Calculated properties

Ag2GeSbS4 (Pmn21), Te substituting for Sb, 1 in 4 | PBEsol | density of states within about 0.4 eV of the Fermi level 0.160 states/eV per atom
MnAl (Pm-3m) | r²SCAN | density of states within about 0.4 eV of the Fermi level 0.507 states/eV per atom | spin polarisation near the Fermi level -39.37 % | largest spin moment on one atom 3.377 μB [experimental value: MnAl (τ, P4/mmm): ordered moment 1.94 μB (for Mn)]
VCo8 (I4/mmm), neutral missing Co atom (Va_Co) (next to 11 Co and 1 V), 27-atom simulation cell | PBEsol (remark: doubtful) | density of states within about 0.4 eV of the Fermi level 1.235 states/eV per atom | spin polarisation near the Fermi level -49.82 % | net spin moment of the cell 27.9 μB | largest spin moment on one atom 1.496 μB
Ca3LaAl8 (R3m), Ta-for-Ca substitution (Ta_Ca) (next to 12 Al, 3 Ca and 1 La), with 16.7% tantalum | vdW-DF-cx | density of states within about 0.4 eV of the Fermi level 0.515 states/eV per atom